Calculated properties

HSE06 hybrid DFT gives the (100) surface of RuCo2Ni2 [C2/m] (3.6 Å film) (remark: doubtful) a work function φ of 4.3 eV.